Calculations on In substituting for Zn in Mg2ZnS3 [Cc] (1 in 6) with GGA-PBEsol (remark: doubtful: the moment doesn't fit the electron count, so bands are partly filled on this k-mesh) yield a net spin moment of the cell of 0.889 μB and a largest spin moment on one atom of 0.205 μB.
Calculations on a neutral N antisite on the Br site (N_{Br}) in Li5NBr2 [Immm] (periodic cell with 40 atoms) with r²SCAN+D3(BJ)-ATM yield a net spin moment of the cell of 2 μB and a largest spin moment on one atom of 0.721 μB.
Calculations on Re replacing Si (Re_{Si}) (site 1 of 2) in 4H-silicon carbide (1 in every 16 substituted) with GGA-PBEsol (remark: doubtful) yield a net spin moment of the cell of 0.128 μB and a largest spin moment on one atom of 0.090 μB.
Calculations on a neutral I-on-Pb antisite (site 2 of 3) in Pb3TeO4I2 [C2] (30-atom cell) with PBEsol+SOC (remark: doubtful: the moment doesn't fit the electron count, so bands are partly filled on this k-mesh) yield a net spin moment of the cell of 0.656 μB, a largest spin moment on one atom of 0.129 μB and a largest orbital moment on one atom, in size of 0.019 μB.
With BEEF-vdW, we obtain for Si replacing S (Si_{S}) in tungstenite (tungsten disulfide) [P6_3/mmc] (1 in every 16 substituted) (remark: doubtful: the moment doesn't fit the electron count, so bands are partly filled on this k-mesh) a net spin moment of the cell of 0.753 μB and a largest spin moment on one atom of 0.184 μB.
With revTPSS, we obtain for a neutral Br monovacancy (V_{Br}) in Al2S2ClBr [Cm] (periodic cell with 36 atoms) a net spin moment of the cell of 1 μB and a largest spin moment on one atom of 0.219 μB.
With DFT-LDA, we obtain for As replacing S (As_{S}) in Y2S2Se [Immm] (1 in every 14 substituted) a net spin moment of the cell of 1 μB and a largest spin moment on one atom of 0.614 μB.
Calculations on Bi replacing Po (Bi_{Po}) in La2S2Po [P-3m1] (16.7% Bi-doped) with DFT-LDA (remark: doubtful: the moment doesn't fit the electron count, so bands are partly filled on this k-mesh) yield a net spin moment of the cell of 0.534 μB and a largest spin moment on one atom of 0.294 μB.